Computed values

YBiO2I2 [P4mm, no. 99] | r2SCAN shifted to the HSE06 gap + SOC | theoretical energy difference ΔE (absorption onset minus band gap) 0.30 eV | threshold energy for direct absorption of 10 per micrometer 3.00 eV | direct optical absorption coefficient α at λ = 589 nm 0.00 per μm | limiting efficiency of a 0.5-micrometre-thick solar cell based on the direct absorption spectrum 12.1 %